Calculated properties

## FeV(PO4)2F2 (P-1)
r2SCAN+U results
m_h* (20° from c): 2.6 m₀
effective mass of holes at 12° to the ac-plane normal: 13 m₀
m* of holes at 21° from the normal to (100): 24 m₀

## Sn3VBr8 (R-3m)
r2SCAN+U+rVV10 results
hole effective mass m_h* in the (001) plane: 2.0 m₀
hole effective mass along the c axis: 3.8 m₀

## Cs2Mg3S4 (Ibam)
r2SCAN+rVV10 results
hole effective mass along the c axis: 1.8 m₀
b-axis hole effective mass: 3.4 m₀
a-axis hole effective mass: 4.2 m₀

## Sr3ZnON2 (P4/mmm)
r2SCAN results
hole effective mass m_h* in the (001) plane: 0.72 m₀
hole effective mass along the c axis: 3.5 m₀

## MgNiF4 (Cmmm)
r2SCAN+U results
hole effective mass along the c axis: 5.3 m₀
b-axis hole effective mass: 19 m₀
a-axis hole effective mass: 19 m₀

## barium oxide (P6_3/mmc)
r2SCAN+rVV10 results
hole effective mass m_h* in the (001) plane: 1.7 m₀
hole effective mass along the c axis: 1.0 m₀

## La2MoO6 (I-42m)
r2SCAN results
hole effective mass m_h* in the (001) plane: 1.7 m₀

## Fe3Sb4O6F6 (R3m)
r2SCAN+U results
hole effective mass m_h* in the (001) plane: 21 m₀
hole effective mass along the c axis: 29 m₀

## LiNbTe3O12 (P2)
r2SCAN results
b-axis hole effective mass: 2.2 m₀
hole eff. mass (4° from [10−1]): 3.1 m₀
hole eff. mass (8° from [101]): 5.7 m₀

## Na3InCr2S6 (C2/m)
r2SCAN results
hole eff. mass (8° from [101]): 1.2 m₀
b-axis hole effective mass: 1.3 m₀
hole eff. mass (3° from [10−1]): 2.7 m₀

## CrV4S8 (P6_3/mmc)
r2SCAN results
hole effective mass m_h* in the (001) plane: 2.9 m₀
hole effective mass along the c axis: 7.1 m₀

## C12H14N2O3 (P-1)
r2SCAN+rVV10 results
m_h* (17° from c): 6.7 m₀
m* of holes at 29° from the normal to (100): 14 m₀
hole eff. mass (17° from [1−10]): 26 m₀

## Eu2AlH7 (C2/c)
r2SCAN results
hole effective mass m_h* at 5° from [100]: 9.9 m₀
b-axis hole effective mass: 14 m₀
hole effective mass m_h* at 5° from the (001) normal: 40 m₀

## CoPaI6 (P-31m)
r2SCAN+U+rVV10 results
hole effective mass m_h* in the (001) plane: 12 m₀
hole effective mass along the c axis: 22 m₀

## Cs2Pb(SeO3)2 (R-3m)
r2SCAN results
hole effective mass m_h* in the (001) plane: 2.4 m₀
hole effective mass along the c axis: 35 m₀

## Rb3LaU2Se6 (C2/m)
r2SCAN+rVV10 results
b-axis hole effective mass: 2.0 m₀
a-axis hole effective mass: 2.0 m₀
effective mass of holes along c*: 47 m₀

## Rb3TlTh2S6 (C2/m)
r2SCAN+rVV10 results
m_h* (7° from c): 0.89 m₀
b-axis hole effective mass: 1.2 m₀
m* of holes at 7° from the normal to (100): 8.2 m₀

## TlBSe4 (C2/c)
r2SCAN+rVV10 results
hole effective mass m_h* at 14° from [100]: 0.55 m₀
b-axis hole effective mass: 2.2 m₀
hole effective mass m_h* at 14° from the (001) normal: 2.6 m₀

## C3H4BrCdN3S (P2_1/c)
r2SCAN+rVV10 results
b-axis hole effective mass: 1.5 m₀
hole effective mass along the c axis: 2.8 m₀

## ordered CsSr0.5Ca0.5Sb (P-4m2)
r2SCAN+rVV10 results
hole effective mass m_h* in the (001) plane: 7.1 m₀
hole effective mass along the c axis: 1.9 m₀

## RbYP4O12 (P2_1/c)
r2SCAN results
hole effective mass m_h* at 6° from [100]: 22 m₀
b-axis hole effective mass: 36 m₀

## CaZr(AsO4)2 (I-4m2)
r2SCAN results
hole effective mass m_h* in the (001) plane: 2.8 m₀
hole effective mass along the c axis: 6.2 m₀

## Li4PmHo3Te8 (R-3m)
r2SCAN+rVV10 results
hole effective mass m_h* in the (001) plane: 1.1 m₀
hole effective mass along the c axis: 0.29 m₀

## LiFeF4 (C2/c)
r2SCAN+U results
b-axis hole effective mass: 6.9 m₀
m_h* normal to the bc plane: 7.1 m₀
hole effective mass along the c axis: 9.3 m₀